Pt₇Ni₅ (space group Cmmm) by r²SCAN -> plasma energy ħω_p 4.50 eV, Fermi-surface rms average of v_F 3.35 ×10⁵ m/s, ρ_0λ product 10.1 ×10⁻¹⁶ Ω m², min. plasma freq. 4.13 eV, Drude plasma energy (maximum over directions) 5.00 eV, resistivity × MFP along the best axis 8.66 ×10⁻¹⁶ Ω m²
ZnMgY₄ (space group P4/mmm) by r²SCAN -> plasma energy ħω_p 2.29 eV, Fermi-surface rms average of v_F 2.50 ×10⁵ m/s, ρ_0λ product 25.9 ×10⁻¹⁶ Ω m², min. plasma freq. 1.33 eV, Drude plasma energy (maximum over directions) 2.64 eV, resistivity × MFP along the best axis 19.7 ×10⁻¹⁶ Ω m²
Sc₃SbPO (space group P2₁/m) by r²SCAN -> plasma energy ħω_p 2.20 eV, Fermi-surface rms average of v_F 3.17 ×10⁵ m/s, ρ_0λ product 34.1 ×10⁻¹⁶ Ω m², min. plasma freq. 1.62 eV, Drude plasma energy (maximum over directions) 2.53 eV, resistivity × MFP along the best axis 27.1 ×10⁻¹⁶ Ω m²
CaNiCuAl (space group R3m) by r²SCAN -> plasma energy ħω_p 5.79 eV, Fermi-surface rms average of v_F 6.77 ×10⁵ m/s, ρ_0λ product 10.8 ×10⁻¹⁶ Ω m², min. plasma freq. 3.36 eV, Drude plasma energy (maximum over directions) 6.69 eV, resistivity × MFP along the best axis 8.31 ×10⁻¹⁶ Ω m²
Al₄NbZr (space group F-43m) by r²SCAN -> plasma energy ħω_p 3.97 eV, Fermi-surface rms average of v_F 5.57 ×10⁵ m/s, ρ_0λ product 17.8 ×10⁻¹⁶ Ω m²
SnAlPt₂ (space group P2₁/m) by r²SCAN -> plasma energy ħω_p 6.30 eV, Fermi-surface rms average of v_F 9.38 ×10⁵ m/s, ρ_0λ product 12.1 ×10⁻¹⁶ Ω m², min. plasma freq. 4.94 eV, Drude plasma energy (maximum over directions) 7.12 eV, resistivity × MFP along the best axis 9.65 ×10⁻¹⁶ Ω m²
Cu₆Mg₆Ca (space group Immm) by r²SCAN -> plasma energy ħω_p 5.72 eV, Fermi-surface rms average of v_F 7.16 ×10⁵ m/s, ρ_0λ product 11.6 ×10⁻¹⁶ Ω m², min. plasma freq. 5.59 eV, Drude plasma energy (maximum over directions) 5.87 eV, resistivity × MFP along the best axis 11.1 ×10⁻¹⁶ Ω m²
CuFeSc₄ (space group P4/mmm) by r²SCAN -> plasma energy ħω_p 2.92 eV, Fermi-surface rms average of v_F 2.75 ×10⁵ m/s, ρ_0λ product 17.6 ×10⁻¹⁶ Ω m², min. plasma freq. 1.40 eV, Drude plasma energy (maximum over directions) 3.44 eV, resistivity × MFP along the best axis 13.2 ×10⁻¹⁶ Ω m²
Sc₃CSb (space group Cmmm) by r²SCAN -> plasma energy ħω_p 2.69 eV, Fermi-surface rms average of v_F 3.21 ×10⁵ m/s, ρ_0λ product 23.0 ×10⁻¹⁶ Ω m², min. plasma freq. 2.25 eV, Drude plasma energy (maximum over directions) 3.14 eV, resistivity × MFP along the best axis 17.6 ×10⁻¹⁶ Ω m²
GaPdCa (space group Pbcm) by r²SCAN -> plasma energy ħω_p 3.72 eV, Fermi-surface rms average of v_F 5.65 ×10⁵ m/s, ρ_0λ product 22.5 ×10⁻¹⁶ Ω m², min. plasma freq. 2.24 eV, Drude plasma energy (maximum over directions) 4.70 eV, resistivity × MFP along the best axis 16.1 ×10⁻¹⁶ Ω m²
Ga₁₂Zn₂Ag₅ (space group C2/m) by r²SCAN -> plasma energy ħω_p 4.70 eV, Fermi-surface rms average of v_F 7.39 ×10⁵ m/s, ρ_0λ product 17.5 ×10⁻¹⁶ Ω m², min. plasma freq. 3.91 eV, Drude plasma energy (maximum over directions) 5.41 eV, resistivity × MFP along the best axis 13.8 ×10⁻¹⁶ Ω m²
La2FeNiSi4 (space group Amm2) by r²SCAN -> plasma energy ħω_p 2.05 eV, Fermi-surface rms average of v_F 2.35 ×10⁵ m/s, ρ_0λ product 31.4 ×10⁻¹⁶ Ω m², min. plasma freq. 2.02 eV, Drude plasma energy (maximum over directions) 2.10 eV, resistivity × MFP along the best axis 30.0 ×10⁻¹⁶ Ω m²
Sn₃BaSb₂ (space group C2/m) by r²SCAN+rVV10 -> plasma energy ħω_p 2.72 eV, Fermi-surface rms average of v_F 4.90 ×10⁵ m/s, ρ_0λ product 35.7 ×10⁻¹⁶ Ω m², min. plasma freq. 1.62 eV, Drude plasma energy (maximum over directions) 3.30 eV, resistivity × MFP along the best axis 25.6 ×10⁻¹⁶ Ω m²
Zr₂HfO (space group Pnna) by r²SCAN -> plasma energy ħω_p 2.86 eV, Fermi-surface rms average of v_F 3.68 ×10⁵ m/s, ρ_0λ product 22.8 ×10⁻¹⁶ Ω m², min. plasma freq. 1.46 eV, Drude plasma energy (maximum over directions) 4.29 eV, resistivity × MFP along the best axis 10.6 ×10⁻¹⁶ Ω m²
C14 Co₂Nb by r²SCAN -> plasma energy ħω_p 2.80 eV, Fermi-surface rms average of v_F 1.77 ×10⁵ m/s, ρ_0λ product 12.8 ×10⁻¹⁶ Ω m², min. plasma freq. 2.75 eV, Drude plasma energy (maximum over directions) 2.83 eV, resistivity × MFP along the best axis 12.2 ×10⁻¹⁶ Ω m²
In₂ZnAg₂ (space group C2/c) by r²SCAN -> plasma energy ħω_p 7.02 eV, Fermi-surface rms average of v_F 11.1 ×10⁵ m/s, ρ_0λ product 11.7 ×10⁻¹⁶ Ω m², min. plasma freq. 6.66 eV, Drude plasma energy (maximum over directions) 7.70 eV, resistivity × MFP along the best axis 9.88 ×10⁻¹⁶ Ω m²